Q: What does GGA-PBEsol give for Ag₁₀InSn (No. 12) (+1.5% isotropic strain within the (001) plane)?
A: The volume is 17.6 Å³/atom.

Q: What does PET-OMAD-S (machine-learned potential) give for In2S3 (R-3c) (+4.5% shear strain between [0001] and [1-100])?
A: The energy relative to the unstrained cell is 2.780 meV/atom and the shear stress is 0.908 GPa.